Simulation summary

- alpha-cristobalite SiO2 (101) surface carrying 4.9 × 10¹⁴ single silanols/cm², band of the antisymmetric In-O stretch of OH bonded to In (one mode per cell) at the reacting site before the step In-O-H* + HfCl4 → In-O-HfCl3* + HCl (earlier: InMe3 binds at O-H and loses Me as CH4, then H2O replaces the grafted group's Me with OH, releasing CH4 (twice)), computational cell 1.6 nm² in area: rev-vdW-DF2 (remark: such values missed their lab check in r2SCAN+rVV10) ν̃_harm 552 cm^-1
- zinc-blende ZnS [F-43m], vacancy on the S sublattice (V_S), charge +2, atom: Zn with 3 S at 2.25 Å, 2.9 Å from the defect: r²SCAN ΔSCF (remark: such values missed their lab check, which had only other elements) binding-energy shift of the Zn 2p photoemission peak from its position in the defect-free material 1.37 eV, initial-state component of the zinc 2p XPS chemical shift, referenced to the defect-free host 1.36 eV, core-hole screening component of the zinc 2p XPS chemical shift vs. the defect-free crystal 0.01 eV
- amorphous In-Zn oxide (In:Zn = 2:1), In atom (bonded to 5 O and 1 H; to 6 O without the defect; 1.99 Å from the defect) at an O vacancy holding two H (charge 0; as two H on metals; the missing O was bonded to 4 In; nearest metals In at 1.9 Å, In at 2.1 Å, In at 2.4 Å, In at 2.6 Å and In at 3.4 Å): LAK on r²SCAN geometries (remark: such values missed their lab check, which had only other elements; a learned potential made the glass; the sign means little, as η is near 1) ¹¹⁵In quadrupolar coupling constant C_Q -163 MHz
- 4H-SiC [P63mc], O on C's site next to a vacancy of C, on the hexagonal site of C and the quasi-cubic site of C, net spin 1 μB at charge +1 and 0 μB at charge 0: r2SCAN meta-GGA (remark: such values missed their lab check) spectral width of the emission at T = 0 K (e⁻ capture, initial q = +1) 0.40 eV, PL band width W(0 K) for hole capture by the 0 state 0.37 eV
- silicon-I, Te–Zn defect pair (Te_Si–Zn_Si), minimum-energy configuration at every charge state: HSE06 hybrid DFT transition level ε(+/0) measured from the VBM 0.02 eV, pressure coefficient of the energy separation from the VBM up to the (+1/0) level -6 meV/GPa, rate of change with pressure of E_C − E_T for the (+1/0) level -11 meV/GPa
- gaseous SiHF, name: fluorosilylene: binary-encounter-Bethe (BEB) theory on G0W0 levels//ωB97X-D3(BJ) (remark: this method missed its lab check) maximum total electron ionization cross section σ_max 4.79 Å²
- monoclinic ZrO2 [P21/c], Sc on Zr's site next to interstitial H, charge -1, spin 1/2, about C1 symmetry, nucleus: Zr with 7 O at 2.09 to 2.26 Å, 3.35 Å from the atom with the most spin: HSE06 hybrid DFT (remark: this charge is never the stable one) local spin population from Voronoi analysis 0.134 electrons, N_s↑ − N_s↓ in the atom's PAW sphere 0.011 electrons, d contribution to the site's PAW-sphere spin magnetisation 0.097 electrons, atomic f spin population ρ_f (PAW sphere) 0.001 electrons
- Nb4N3 [I4/mmm], vacancy-mediated migration of Mo, Nb-site substitutional–vacancy pair, vacancy also on the Nb site: RPBE on r²SCAN geometries (remark: the same calculation in r2SCAN missed its lab check) E_a for diffusion at constant c_v 3.39 eV
- monoclinic hafnium oxide [P21/c], C–Y defect pair (C_O–Y_Hf), charge 0, spin 1/2, on the O site with 3 Hf at a mean 2.08 Å, about C1 symmetry, nucleus: O with 3 Hf at 2.04 to 2.13 Å, 2.71 Å from the atom with the most spin: HSE06 hybrid DFT ¹⁷O principal hyperfine coupling constant (smallest in magnitude) -5.00 MHz, oxygen-17 hyperfine interaction tensor eigenvalue with the middle absolute value -5.33 MHz, oxygen-17 hyperfine interaction tensor eigenvalue farthest from zero -18.1 MHz, core-polarization contribution to the ¹⁷O isotropic hyperfine coupling constant 3.29 MHz
- Ge(110), with one H on each top Ge atom, after replacing 6.6 H per nm² by Cl, removal of one surface atom as GeCl2(g), 1.36 nm² cell: HSE06//r²SCAN+rVV10 (remark: not checked against measurements; an upper bound) energy required for removal at the least strongly held site found, any ligands being taken from the surface 2.19 eV
- amorphous In-Ga oxide (In:Ga = 2:1), Ga atom (neighbours O at 1.85, 1.89 and 1.94 Å; H at 1.58 Å; nearest metal In at 3.22 Å; 1.58 Å from the defect) at an O vacancy holding one H (charge +1; as H on metal; the missing O was bonded to 1 In and 2 Ga; nearest metals Ga at 1.9 Å, Ga at 2.5 Å, In at 2.6 Å, In at 2.9 Å and Ga at 3.6 Å): HSE06 on r²SCAN geometries (remark: such values missed their lab check; a learned potential made the glass) nuclear quadrupole coupling constant C_Q of ⁷¹Ga -25.2 MHz, EFG asymmetry parameter η 0.84
- reaction Ru(tmm)(CO)* → Ru(CO)* + tmm* on Al/Ru-terminated RuAl(110), tmm: trimethylenemethane: r²SCAN+rVV10//rev-vdW-DF2 (remark: this method puts whole depositions too far uphill; the slab's lower magnetic state isn't used) surface reaction energy ΔE, each adsorbate in its own cell 0.69 eV
- a-Ru54Al36N10, prepared by the melt-quenching technique: DFT (PBEsol) (remark: a learned potential made the glass) N(E_F) 0.70 states/(eV atom)
- an O vacancy near the interface of amorphous Al2O3 on ZnO(11-20), 0.5 Å into the ZnO from interface 1, at a site bonded to 1 Al + 3 Zn: TASK (remark: one site in one model; the same calculation in HSE06 missed its lab check) E_t − E_v (+2/0), ZnO 1.19 eV
- a Ga dangling bond (backed by three N) near the interface of SiO2 on the polar faces of Al0.25Ga0.75N, 0.6 Å into the Al0.25Ga0.75N from interface 1, the metal face, (0001), of Al0.25Ga0.75N against SiO2, total charge 0, reaction: among the atoms of Ga-H + HCl, a step that breaks Ga-O, Ga-H and Cl-H and forms Al-Cl and H-H: r²SCAN+rVV10 (remark: one path at one site in one model; an end point may not be fully relaxed; may include a change elsewhere in the stack; not checked against measurements) initial-state energy relative to the isolated neutral passivated site and gas-phase HCl 0.35 eV
- reaction 1/2 [RhCl(CO)2]2(g) + 2 AlI3(g) → RhAl(s) + AlClI2(g) + 2 CO(g) + 2 I2(g): r²SCAN+rVV10//rev-vdW-DF2 (remark: this method missed its lab check, putting depositions too far uphill) reaction free energy at 300 °C with each gas at 1 bar 0.47 eV, reaction free energy at 400 °C with each gas at 1 bar 0.16 eV
- Hf0.5Zr0.5O2:(Ge,Ce) in the polar Pca2₁ phase, on 3.12% and 3.12% of cation sites respectively, fully relaxed, one Hf15Zr15GeCeO64 SQS, uniform shift-across (SA) switching path through Pbcm, O passing through the cation planes: DFT-LDA (remark: the same calculation in r2SCAN+rVV10 missed its lab check; real films switch at far lower fields) intrinsic coercive field for forward switching, from the steepest slope of the energy path 15.4 MV/cm, intrinsic coercive field from max. dE/dP along the path, backward switching 16.1 MV/cm
- bixbyite indium oxide [Ia-3], Pd dopant on an In site (Pd_In), charge 0, spin 1/2, on the In site with 6 O at a mean 2.18 Å, about Ci symmetry, nucleus: Pd with 6 O at 2.06 to 2.27 Å, part of the defect and with the most spin: PBEsol on HSE06 geometries local spin population from Voronoi analysis 0.554 electrons
- regular aluminum–oxygen bond near the interface of amorphous Al2O3 on monolayer WSe2, 1.8 Å into the amorphous Al2O3 from interface 1, total charge 0, reaction: among the atoms of Al-O + HF, a step that breaks Al-O and O-H and forms Al-F and O-H: r²SCAN+rVV10 (remark: one path at one site in one model; a more direct path may be much lower; may include a change elsewhere in the stack; the top is that of the reactants' approach, before the bond breaks; not checked against measurements) activation barrier in the forward direction 0.67 eV, reverse activation energy 0.10 eV
- zinc blende GaN co-doped with 12.5% Zn and 12.5% Sn on the cation sites, stress-free, Ga36Zn6Sn6N48 SQS supercell, one configuration: r²SCAN+rVV10 average AIM (Bader) charge of Ga 1.65 e, average AIM (Bader) charge of Sn 2.01 e, average AIM (Bader) charge of Zn 1.10 e, average AIM (Bader) charge of N -1.63 e
- a-InGaZnO (In:Ga:Zn = 1:1:2), In atom (bonded to 5 O; to 6 O without the defect; 2.62 Å from the defect) at two interstitial H from a split H2 (charge 0; as one H on metal and a hydroxyl; the metals nearest to either H are Zn at 1.6 Å, Zn at 2.5 Å, In at 2.6 Å, In at 2.6 Å and In at 2.8 Å): HSE06 on r²SCAN geometries (remark: such values missed their lab check, which had only other elements; a learned potential made the glass) ¹¹⁵In quadrupolar coupling constant C_Q -185 MHz
- Ru(0001) with 4.0 I per nm² on its terrace, etch step *RuI + *I → RuI2(g) (the Ru is an adatom, and takes I from the terrace), 1.01 nm² cell: RPBE//r²SCAN+rVV10 (remark: not checked against measurements; its electronic state is in doubt) barrier height 0.23 eV, reverse barrier from the adsorbed products 0.06 eV
- HfZrO4 [Pc], Rh on Hf's site, net spin 0 μB at charge -3 and 1 μB at charge -4, in a metastable form at charge -3: HSE06 hybrid DFT (remark: it has rearranged away from the named sites; one charge is never the lowest (negative U); the host also self-traps holes; such barriers missed their lab check, and real ones can be far lower) ΔE_b for h⁺ capture (Marcus), initial charge state -4 1.82 eV
- alpha-quartz GeO2 [P3121], N on O's site next to P on Ge's site, charge 0, C1 symmetry, local vibrational mode: the 3rd highest of 7, shared by the defect's P and N, in a phonon gap: r2SCAN meta-GGA fraction of the mode's kinetic energy localized on the defect's N atom 0.34, fraction of the mode's kinetic energy localized on the defect's P atom 0.27, kinetic energy distribution (KED) fraction for the most strongly contributing of 3 O atoms located 1.58 Å from the defect P 0.16, fraction of the mode's kinetic energy on a Ge atom 1.75 Å from the defect's N atom 0.08, fraction of the mode's kinetic energy on an O atom 1.58 Å from the defect's P (2nd largest fraction among 3 such atoms) 0.05, proportion of the vibrational mode's kinetic energy carried by an O neighbour 1.58 Å away from the P of the defect (3rd greatest share of 3 such neighbours) 0.04